Within HSE, interstitial H atom in the vicinity of the a-HfO2/a-In2O3 interface (4.9 Å into the amorphous In2O3 from interface 1, bonded to 1 O at charge +1, bonded to 1 In at charge -1) (remark: one site in one model; shallow levels aren't counted) is found to have a Fermi-level-independent charge state in the band gap of amorphous In2O3 of 1 e.